Calculated properties

1. bare Cu(111) surface, ordered monolayer of the phosphonic acid C10H6F17O3P (R-PO(OH)2 → RPO3* + H2, R = 1H,1H,2H,2H-perfluorodecyl), 3.04 molecules per nm², 1 per cell: BEEF-vdW on rev-vdW-DF2 geometries (remark: this kind of calculation missed its lab check; such changes were mostly too negative) work function shift relative to the uncoated surface 1.41 eV
2. HfO2(-111) (monoclinic, clean surface), ordered monolayer of the carboxylic acid C12H24O2 (R-COOH → RCOO* + H*, R = undecyl, H* on a surface anion), 4.58 molecules per nm², 2 per cell: r²SCAN+rVV10 on rev-vdW-DF2 geometries (remark: this kind of calculation missed its lab check; such changes were mostly too negative) WF shift vs. uncoated substrate (flat-band vacuum-level step) -1.41 eV
3. bare Au(111) surface, ordered monolayer of the thiol C8H18S (R-SH → RS* + ½ H2, R = octyl), 5.49 molecules per nm², 2 per cell: BEEF-vdW on rev-vdW-DF2 geometries (remark: this kind of calculation missed its lab check; without the metal adatoms that real thiolates bind; such changes were mostly too negative; without the herringbone reconstruction) work function shift relative to the uncoated surface -1.22 eV
4. Al2O3(0001) (α phase, clean surface), ordered monolayer of the sulfonic acid C6H6O3S (R-SO3H → RSO3* + H*, R = phenyl, H* on a surface anion), 2.56 molecules per nm², 1 per cell: r²SCAN+rVV10 on rev-vdW-DF2 geometries (remark: this kind of calculation missed its lab check; such changes were mostly too negative) WF shift vs. uncoated substrate (flat-band vacuum-level step) 0.29 eV
5. bare Mo(110) surface, ordered monolayer of the phosphonic acid C11H23O3P (R-PO(OH)2 → RPO3H* + ½ H2, R = undec-10-enyl), 4.09 molecules per nm², 2 per cell: r²SCAN+rVV10 on rev-vdW-DF2 geometries (remark: this kind of calculation missed its lab check; such changes were mostly too negative) work function shift relative to the uncoated surface -2.36 eV
6. bare Ru(0001) surface, ordered monolayer of the carboxylic acid C7H6O2 (R-COOH → RCOO* + ½ H2, R = phenyl), 3.17 molecules per nm², 1 per cell: rev-vdW-DF2 (remark: this kind of calculation missed its lab check; such changes were mostly too negative) work function shift relative to the uncoated surface -1.62 eV
7. pristine Cu2O(111), ordered monolayer of the thiol C2H6S (R-SH → RS* + H*, R = ethyl, H* on a surface anion), 4.84 molecules per nm², 3 per cell: optB88-vdW on rev-vdW-DF2 geometries (remark: this kind of calculation missed its lab check; such changes were mostly too negative; a non-stoichiometric surface may be more stable; the molecules pull a cation off the surface, and may etch it) WF shift vs. uncoated substrate (flat-band vacuum-level step) -1.49 eV
8. bare rutile TiO2(110), ordered monolayer of the thiol C8H18S (R-SH → RS* + H*, R = octyl, H* on a surface anion), 5.23 molecules per nm², 2 per cell: BEEF-vdW on rev-vdW-DF2 geometries (remark: this kind of calculation missed its lab check; sensitive to the slab's thickness; such changes were mostly too negative; not every molecule is bonded to the surface; protons moved, so the layer isn't quite the equation's product) WF shift vs. uncoated substrate (flat-band vacuum-level step) -1.55 eV
9. bare W(110) surface, ordered monolayer of the phosphonic acid C2H7O3P (R-PO(OH)2 → RPO3H* + ½ H2, R = ethyl), 4.72 molecules per nm², 1 per cell: optB88-vdW on rev-vdW-DF2 geometries (remark: this kind of calculation missed its lab check; such changes were mostly too negative; noisy by about 0.05 eV) work function shift relative to the uncoated surface -3.09 eV
10. WO3(001) (monoclinic, clean surface), ordered monolayer of the amine C4H11N (R-NH2 → RNH2*, R = butyl), 3.69 molecules per nm², 2 per cell: rev-vdW-DF2 (remark: this kind of calculation missed its lab check; such changes were mostly too negative) WF shift vs. uncoated substrate (flat-band vacuum-level step) -2.13 eV
11. bare Co(0001) surface, ordered monolayer of the amine C12H27N (R-NH2 → RNH2*, R = dodecyl), 5.44 molecules per nm², 2 per cell: BEEF-vdW on rev-vdW-DF2 geometries (remark: this kind of calculation missed its lab check; such changes were mostly too negative) work function shift relative to the uncoated surface -3.15 eV
12. (101)-oriented α-cristobalite SiO2 with 4.9 × 10¹⁴ single ≡Si-OH groups per cm², ordered monolayer of the silanetriol C11H24O3Si (O-H* + R-Si(OH)3 → O-Si(OH)2R* + H2O, R = undec-10-enyl), 4.9 molecules per nm², 2 per cell: rev-vdW-DF2 (remark: this kind of calculation missed its lab check; such changes were mostly too negative; the silanes aren't cross-linked) WF shift vs. uncoated substrate (flat-band vacuum-level step) 0.26 eV
13. bare Ta(110) surface, ordered monolayer of the phosphonic acid C6H7O3P (R-PO(OH)2 → RPO3H* + ½ H2, R = phenyl), 4.35 molecules per nm², 2 per cell: rev-vdW-DF2 (remark: this kind of calculation missed its lab check; such changes were mostly too negative) work function shift relative to the uncoated surface -2.79 eV